Computed values

HfZrO (P3m1) / GGA-PBEsol / K0: 182 GPa
SnZn2Au8 (C2/m) / SevenNet-l3i5 (machine-learned potential) / K0: 90 GPa
GaAlBAs3 (Imm2) / MACE-MPA-0 (machine-learned potential) / K0: 76 GPa
MnSb2 (Pa-3) / SevenNet-0 (machine-learned potential) / K0: 55 GPa
MgHgTe2 (Pmn21) / GGA-PBEsol / K0: 39 GPa
BaPo (Fm-3m) / PBEsol+D3 / K0: 33 GPa
Zr2Nb2B3 (C2/m) / GGA-PBEsol / K0: 169 GPa
NaMg2AlS4 (I-42m) / WC / K0: 38 GPa